{"formula": "ordered MoS0.75Se0.75Te0.5", "sg": "Cm", "case": "neutral vacancy on the Mo sublattice (VMo) (site 1 of 4), 24-atom supercell, referenced to the pure elements", "xc": "mBEEF", "remark": "doubtful: it includes the strain energy of another functional's geometry", "formation energy [eV]": 5.28}
{"formula": "GaAl2AsSb2", "sg": "Cm", "case": "neutral vacancy on the Al sublattice (VAl) (next to 1 As and 3 Sb), 36-atom supercell, referenced to the pure elements", "xc": "PET-MAD-S 1.6+D3(BJ) (machine-learned potential)", "formation energy [eV]": 2.88}
{"formula": "La2Ni3AgSi4", "sg": "P-4m2", "case": "neutral vacancy on the Ni sublattice (VNi) (4-fold site), 30-atom supercell, referenced to the pure elements", "xc": "PET-OMat-S (machine-learned potential)", "formation energy [eV]": 1.28}
{"formula": "Ga3BN3P", "sg": "P3m1", "case": "neutral vacancy on the P sublattice (VP), 32-atom supercell, referenced to the pure elements", "xc": "HSE06 hybrid DFT", "remark": "doubtful: it includes the strain energy of another functional's geometry", "formation energy [eV]": 3.80}
{"formula": "CdZnO2", "sg": "P-4m2", "case": "neutral Cd-on-Zn antisite, 32-atom cell, from the pure elements", "xc": "r2SCAN meta-GGA", "formation energy [eV]": 1.06}
{"formula": "Ca2Ag3Ga4Al", "sg": "P-4m2", "case": "neutral Al-on-Ca antisite, 30-atom cell, from the pure elements", "xc": "vdW-DF-C09", "remark": "doubtful: it includes the strain energy of another functional's geometry", "formation energy [eV]": 2.63}
{"formula": "Hf2Nb4CN5", "sg": "P3m1", "case": "neutral Nb vacancy (site 4 of 4), 48-atom cell, from the pure elements", "xc": "r2SCAN meta-GGA", "formation energy [eV]": 2.62}
{"formula": "WSn3S4Se4", "sg": "R3m", "case": "neutral S vacancy (next to 3 Sn), 48-atom cell, from the pure elements", "xc": "HSE06 hybrid DFT", "remark": "doubtful: it includes the strain energy of another functional's geometry", "formation energy [eV]": -0.73}
{"formula": "Ga4AsSb3", "sg": "P-4m2", "case": "neutral As interstitial, 32-atom cell, from the pure elements", "xc": "r2SCAN+SOC", "remark": "doubtful: it includes the strain energy of another functional's geometry", "formation energy [eV]": 2.85}
{"formula": "Au3In4Sn2", "sg": "P-3m1", "case": "neutral antisite Au on the Sn sublattice (AuSn), 36-atom supercell, referenced to the pure elements", "xc": "r2SCAN meta-GGA", "formation energy [eV]": -0.06}
{"formula": "Rh", "sg": "Fm-3m", "case": "neutral vacancy (VRh), 27-atom supercell, referenced to the pure elements", "xc": "PET-MAD-S 1.6 (machine-learned potential)", "formation energy [eV]": 2.19, "observed": "Rh (Fm-3m): vacancy formation energy 1.71 eV"}
{"formula": "Ag2CrGaF8", "sg": "Cmmm", "case": "neutral vacancy on the F sublattice (VF) (next to 1 Cr), 24-atom supercell, referenced to the pure elements", "xc": "r2SCAN meta-GGA", "formation energy [eV]": 4.59}
{"formula": "ordered BaSe1.5S0.5", "sg": "P1", "case": "neutral vacancy on the Se sublattice (VSe) (site 2 of 3), 36-atom supercell, referenced to the pure elements", "xc": "OFR2", "remark": "doubtful: it includes the strain energy of another functional's geometry", "formation energy [eV]": 0.95}
{"formula": "NbW3S6Se2", "sg": "P-6m2", "case": "neutral native W interstitial (W_i), 36-atom supercell, referenced to the pure elements", "xc": "rVV10", "formation energy [eV]": 2.25}
{"formula": "Mo2RhPt", "sg": "P4/mmm", "case": "neutral antisite Pt on the Rh sublattice (PtRh), 32-atom supercell, referenced to the pure elements", "xc": "HSE06 hybrid DFT", "remark": "doubtful: it includes the strain energy of another functional's geometry", "formation energy [eV]": -0.05}
{"formula": "Mg2AsPO7", "sg": "Cm", "case": "neutral O vacancy (site 5 of 5), 55-atom cell, from the pure elements", "xc": "MACE-MPA-0 (machine-learned potential)", "formation energy [eV]": 2.37}
{"formula": "NiAuSn4", "sg": "P4/mmm", "case": "neutral C interstitial (C_i), 24-atom supercell, referenced to the pure elements", "xc": "r2SCAN meta-GGA", "formation energy [eV]": 3.25}
{"formula": "CoPdSi", "sg": "P4/nmm", "case": "neutral antisite Si on the Pd sublattice (SiPd), 24-atom supercell, referenced to the pure elements", "xc": "DFT (PBEsol)", "formation energy [eV]": 1.12}
{"formula": "Hf2TaNbC4", "sg": "R-3m", "case": "neutral C interstitial, 32-atom cell, from the pure elements", "xc": "PET-OMat-S (machine-learned potential)", "formation energy [eV]": 4.84}
{"formula": "HgZn5S3Se3", "sg": "Pm", "case": "neutral Hg-on-S antisite (next to 4 Zn), 24-atom cell, from the pure elements", "xc": "r2SCAN+SOC", "remark": "doubtful: it includes the strain energy of another functional's geometry", "formation energy [eV]": 4.16}
{"formula": "Sn3Si4", "sg": "C2/m", "case": "neutral native Sn interstitial (Sn_i), supercell of 42 atoms, under silicon-rich conditions", "xc": "PET-OMat-S (machine-learned potential)", "remark": "doubtful: the cell, or its vacuum, may be too small for this result", "formation energy [eV]": 2.16}
{"formula": "Mg3RuRh2Sn3", "sg": "P-62m", "case": "neutral native Mg interstitial (Mg_i), 27-atom supercell, referenced to the pure elements", "xc": "MACE-MPA-0 (machine-learned potential)", "formation energy [eV]": 1.65}
{"formula": "Zr4Ag", "sg": "I4/mmm", "case": "neutral antisite Zr on the Ag sublattice (ZrAg), supercell of 25 atoms, under zirconium-rich conditions", "xc": "MACE-MPA-0 (machine-learned potential)", "formation energy [eV]": 0.62}
{"formula": "UNi4Sn", "sg": "F-43m", "case": "neutral antisite Ni on the Sn sublattice (NiSn), 24-atom supercell, referenced to the pure elements", "xc": "r2SCAN meta-GGA", "remark": "doubtful", "formation energy [eV]": -0.20}